Calculated properties

Task: estimate the a study of an altermagnet's splitting in HSE06 (with r²SCAN+U's k-mesh correction) result for Mn2CoBr6 (Pnnm).
Answer: HSE06-calculated average altermagnetic (AM) splitting of opposite-spin bands 0.055 eV

Q: What does a study of an altermagnet's splitting in HSE06 (with r²SCAN's k-mesh correction) give for PdCu2O3 (Ama2)?
A: The HSE06-calculated average altermagnetic (AM) splitting of opposite-spin bands is 0.032 eV.

Task: estimate the a study of an altermagnet's splitting in HSE06 (with r²SCAN+rVV10's k-mesh correction) result for PtPd2Cu3Tl2O8 (C2/c) (remark: from a coarse k-mesh).
Answer: HSE06-calculated average altermagnetic (AM) splitting of opposite-spin bands 0.112 eV

Q: What does a study of an altermagnet's splitting in HSE06 (with r²SCAN+rVV10's k-mesh correction) give for MnSnO4H2 (Fdd2)?
A: The HSE06-calculated average altermagnetic (AM) splitting of opposite-spin bands is 0.048 eV.

Q: What does a test of r²SCAN's magnetic order (no splitting calculated) give for MnNa2SiO4 (Pc)?
A: The HSE06-calculated average altermagnetic (AM) splitting of opposite-spin bands is 0.000 eV.

Q: What does a test of r²SCAN+rVV10's magnetic order (no splitting calculated) give for Mn2OSe (P4/mmm)?
A: The HSE06-calculated average altermagnetic (AM) splitting of opposite-spin bands is 0.000 eV.

Task: estimate the a test of r²SCAN+U+rVV10's magnetic order (no splitting calculated) result for CrCoBr4 (P2_12_12).
Answer: HSE06-calculated average altermagnetic (AM) splitting of opposite-spin bands 0.000 eV

Task: estimate the a study of an altermagnet's splitting in HSE06 (with r²SCAN's k-mesh correction) result for NiTeO4 (I41/a) (remark: from a coarse k-mesh).
Answer: HSE06-calculated average altermagnetic (AM) splitting of opposite-spin bands 0.037 eV

Task: estimate the a study of an altermagnet's splitting in HSE06 (with r²SCAN's k-mesh correction) result for LiCoCl3 (R3c) (remark: from a coarse k-mesh).
Answer: HSE06-calculated average altermagnetic (AM) splitting of opposite-spin bands 0.025 eV

Q: What does a test of r²SCAN+U's magnetic order (no splitting calculated) give for FeKF3 (Cmmm)?
A: The HSE06-calculated average altermagnetic (AM) splitting of opposite-spin bands is 0.000 eV.

Task: estimate the a study of an altermagnet's splitting in HSE06 (with r²SCAN's k-mesh correction) result for MnCuLiS2 (Fdd2) (remark: from a coarse k-mesh).
Answer: HSE06-calculated average altermagnetic (AM) splitting of opposite-spin bands 0.079 eV

Q: What does a test of r²SCAN+U's magnetic order (no splitting calculated) give for CsMnFeF6 (Imma)?
A: The HSE06-calculated average altermagnetic (AM) splitting of opposite-spin bands is 0.000 eV.